{"formula": "trigonal MnFe2Ni", "sg": "P3m1", "xc": "HSE", "density of states within about 0.2 eV of the Fermi energy [states/eV per atom]": 0.528, "DOS spin polarization near E_F [%]": -53.06, "maximum site-projected spin moment [μB]": 3.959}
{"formula": "rhombohedral Nb3W", "sg": "R-3m", "case": "(0001) surface plane, 3.7-Å-thick slab", "xc": "SCAN+rVV10", "density of states within about 0.2 eV of the Fermi energy [states/eV per atom]": 1.047}
{"formula": "Ti2Sn", "sg": "Cmcm", "case": "(001) surface, 4.4 Å film", "xc": "HSE", "density of states within about 0.2 eV of the Fermi energy [states/eV per atom]": 0.907}
{"formula": "Ta2Co3Sn", "case": "(10-10) film, about 13 Å thick (on the ordered crystal's own axes)", "xc": "vdW-DF3-opt2", "density of states within about 0.2 eV of the Fermi energy [states/eV per atom]": 1.282}